First-principles data

Within r²SCAN+rVV10, CuSbSr (P6_3/mmc, no. 194) is found to have a √⟨u²⟩ per Cartesian component for Sr at 0 K of 0.044 Å, a √⟨u²⟩ per Cartesian component for Cu at 0 K of 0.049 Å and a √⟨u²⟩ per Cartesian component for Sb at 0 K of 0.038 Å.
K2CuVSe4 (Fddd) was studied in r²SCAN + SOC (remark: The undoped crystal's own electrons and holes change the coefficient by 10 μV/K or more up to 10¹⁸ per cm³ at 900 K, and the second set's often at heavier doping and lower temperature too. Those values hang on the gap, and on giving electrons and holes the same relaxation time. r2SCAN usually makes a gap too narrow. HSE06 gives these bands a gap of 1.89 eV), where its intrinsic electrical conductivity in the a direction divided by the relaxation time at 600 K equals 0.00034 ×10¹⁸ per Ω m s, its intrinsic electrical conductivity in the a direction divided by the relaxation time at 900 K equals 0.024 ×10¹⁸ per Ω m s, its intrinsic electrical conductivity in the b direction divided by the relaxation time at 600 K equals 0.00014 ×10¹⁸ per Ω m s, its intrinsic electrical conductivity in the b direction divided by the relaxation time at 900 K equals 0.0078 ×10¹⁸ per Ω m s, its conductivity-to-relaxation-time ratio (undoped, c direction, 600 K) equals 1.8e-05 ×10¹⁸ per Ω m s and its conductivity-to-relaxation-time ratio (undoped, c direction, 900 K) equals 0.0012 ×10¹⁸ per Ω m s.